First-principles data

crystal & space group & system & theory & remark & result & observed \\
\hline
tetragonal CuAgIn$_{4}$ intermetallic & P4/mmm & - & r2SCAN-L & - & DOS near E$_{F}$ (about ±0.2 eV) 0.373 states/eV per atom & - \\
rutile SnO$_{2}$ & - & -1.2% biaxial strain in the (100) plane & HSE & - & calculated electronic band gap 3.08 eV & unstrained SnO2 (P42/mnm): band gap = 3.5 eV (approximate) \\
orthorhombic AlMo$_{5}$ intermetallic & Cmmm & - & HSE & - & lowest Γ-point phonon frequency excluding acoustic modes (imaginary reported as negative) 144.1 cm^-1 & - \\
cubic ordered Hf$_{0.5}$Ti$_{0.5}$W$_{2}$ & F$\bar{4}$3m & - & HSE & - & formation energy -0.05 eV atom⁻¹ & - \\
trigonal Ru$_{3}$ZrSi$_{2}$ (ruthenium zirconium silicide) & P$\bar{3}$m1 & - & r²SCAN & - & bulk modulus B 247 GPa & - \\
orthorhombic La$_{2}$Zn$_{3}$Ge (lanthanum zinc germanide) & Pmm2 & - & PET-MAD-S 1.6 (machine-learned potential) & - & lowest Γ-point phonon frequency excluding acoustic modes (imaginary reported as negative) 61.71 cm^-1 & - \\
hexagonal VPtSi (vanadium platinum silicide) & P6$_{3}$/mmc & - & TM & - & calculated electronic band gap 0.00 eV & - \\
tetragonal PtNi$_{2}$Al$_{3}$ intermetallic & P4/mmm & - & HSEsol & without LO-TO splitting & highest phonon wavenumber at q = 0 (without LO–TO splitting) 352 cm^-1 & - \\
ScNi2P2 & I4/mmm & - & r²SCAN & - & formation energy -1.02 eV atom⁻¹ & - \\
monoclinic PbHfO$_{3}$ (lead hafnium oxide) & P2$_{1}$/m & - & GGA-PBEsol & - & bulk modulus B 87 GPa & PbHfO3 (orthorhombic perovskite, Pbam): bulk modulus = 142 GPa \\
half-Heusler IrZrAs & - & - & HSE & - & calculated E$_{g}$^dir 1.093 eV & - \\
rhombohedral Zn$_{3}$Mg$_{2}$SSe$_{4}$ & R3m & - & LDA+U & - & m$_{h}$* (harmonic average over directions) 0.362 m_0 & - \\